1. Hf2Au (space group I4/mmm), (110) surface, 11.3 Å film: PBEsol surface energy 2.12 J m⁻²